Calculated properties

B3PSb2 [P3m1, #156] | HSE | computed E_g: 1.04 eV